Computed values

Task: estimate the GGA-PBEsol result for Cs₂K₂ZnSb₂ (space group R-3m).
Answer: lattice parameter a 6.247 Å, c-axis lattice parameter 28.38 Å, mass per unit volume 3.391 g/cm^3, mean NN distance 3.132 Å and average Sb nearest-neighbor distance 2.479 Å

Task: estimate the r2SCAN meta-GGA result for a substitutional P impurity at the Al site in cubic double perovskite strontium aluminum niobate (substituted fraction x = 1/4).
Answer: lattice parameter a 7.760 Å, mean distance between the dopant and its 6 nearest neighbours 1.741 Å and relative change in volume per atom -1.046 %

Task: estimate the HSE06+D3 result for ordered Sc₂Se₁.₅S₁.₅ (space group C2/m).
Answer: lattice parameter a 6.551 Å, unit cell dimension b 3.784 Å, c-axis lattice parameter 18.72 Å, mass per unit volume 3.697 g/cm^3, mean NN distance 2.582 Å and mean S–neighbor distance (3 nearest neighbors) 2.566 Å

Q: What does r2SCAN meta-GGA give for MnAu₂Ga (space group Fm-3m)?
A: The lattice parameter a is 6.408 Å.